At the r2SCAN level, Mg3Ni2RhIn3 (space group P-62m) shows a reflectance trough wavelength of 460 nm and a reflectivity at the bottom of the spectral dip of 48 %. According to r2SCAN, intermetallic LuNiAl2 (space group Cmcm) has a Ni quadrupolar coupling magnitude of 11.0 MHz, a highest zero-field quadrupole resonance frequency of the Ni nuclei of 5.51 MHz, an electric field gradient Vzz at Al of 2.02 ×10²¹ V/m², an EFG asymmetry parameter η at the Al site of 0.16, an Al quadrupolar coupling magnitude of 7.16 MHz and a highest zero-field quadrupole resonance frequency of the Al nuclei of 2.14 MHz.